First-principles data

DFT (LDA) predicts that CdSnO2 (space group #99) has a computed electronic band gap of 0.45 eV.
TPSS predicts that ScYAl2O6 (space group #123) has a CBM effective mass of 0.66 m0.
DFT-PBE gives β-sodium bisulfate a computed minimum direct energy gap of 5.509 eV.
rigid-ion Morse (force field) gives BST50 (BaSrTi2O6) (space group #123) (uniaxially strained by +0.8% along [001]) a strain energy Es of 0.352 meV per atom and a uniaxial stress σ (positive in tension) of 1.140 GPa.
r2SCAN+rVV10 gives FeNi2O3 (space group #164) (under biaxial strain of -0.8% in the (10-10) plane) (remark: not the ground state) an average DOS within approximately ±0.2 eV of the Fermi level of 0.447 states/eV per atom, a spin polarisation near the Fermi level of -100 % and a largest local spin magnetic moment μ_spin of 3.732 μ_B.
r2SCAN+D3(BJ) gives HfZrTa2Te8 (space group P2/m) (+1.2% uniaxial strain along [010]) an average DOS within approximately ±0.4 eV of the Fermi level of 0.428 states/eV per atom, a strain energy Es of 0.828 meV per atom and a uniaxial stress σ (positive in tension) of 0.881 GPa.
DFT-PBE gives MgAg2 (space group P63/mmc) a mass density of 6.717 g/cc, a mean NN distance of 2.864 Å, a length of lattice vector a of 5.574 Å, a cell length c of 8.823 Å and a minimum distance from Ag to any other atom of 2.712 Å.
WC gives MnFe3Ni3Co (space group Pmm2) (at 3 GPa) a magnetic moment of 1.74 μB/atom.
DFT-r2SCAN predicts that Ba3ZrPb2O9 (space group P-3m1) (on the lattice of Ba3ZrTi2O9) has a bulk elastic modulus of 257 GPa.
DFT (LDA) predicts that Au6GaSb (space group #25) has an average DOS within approximately ±0.2 eV of the Fermi level of 0.323 states/eV per atom.
DFT-r2SCAN gives K5PS4Cl2 (space group #38) (cell parameters taken from Ag5PS4Cl2) an orientationally averaged effective hole mass (harmonic average) of 1.179 m0.
PET-OMat-S (machine-learned potential) predicts that RhIrAl2 (space group #225) has an average volume per atom of 13.6 Å³/atom.
DFT-PBEsol gives ordered Ta0.5Nb0.5N (space group #44) (under biaxial strain of +3% in the (001) plane) a strain energy Es of 46.00 meV per atom and a mean in-plane stress σ∥ (positive = tensile) of 22.30 GPa.
CHGNet 0.3.0 (machine-learned potential) gives a two-dimensional crystal of tantalum ditelluride (TaTe2) (biaxially strained in plane by +1.5%) (remark: without LO-TO splitting) an ω_max(Γ) of 153 1/cm.
DFT-PBE predicts that mercury telluride (HgTe) (space group #154) ((0001) plane strained biaxially by +1%, remaining dimensions unchanged) has a minimum optical phonon frequency ω_min at the Γ point (imaginary modes negative) of 17.32 1/cm.
DFT-PBE gives Mg7Zr (space group #225) a mass density of 2.386 g/cc, a mean NN distance of 3.180 Å, a length of lattice vector a of 8.994 Å and a mean bond length between the Zr site and its 12 nearest neighbours of 3.180 Å.